Calculated properties

| formula | case | method | In-P distance (bond to the leaving group) [Å] |
|---|---|---|---|
| second intermediate of aqueous In-P bond oxidation by H<sub>2</sub>O<sub>2</sub> in the InP cluster model In(OH)<sub>2</sub>(H<sub>2</sub>O)-PH<sub>2</sub> | 2 further explicit waters, etchant at 1 mol/L, multistep oxidation; at this point: with the bond whole and a new group other than water on the metal after the oxidant has split | B3LYP-D4/C-PCM | 2.552 |